DFT results

monoclinic HfO2 in P21/c, Y on Hf's site next to a vacancy of O, charge +1, on the O site with 3 Hf at 2.04 to 2.14 Å, atom: Hf with 6 O at 2.02 to 2.15 Å, 2.3 Å from the defect
functional: r2SCAN meta-GGA
ground-state q_Bader(Hf): 2.60 e
Δq_Bader(Hf) relative to the pristine bulk: -0.05 e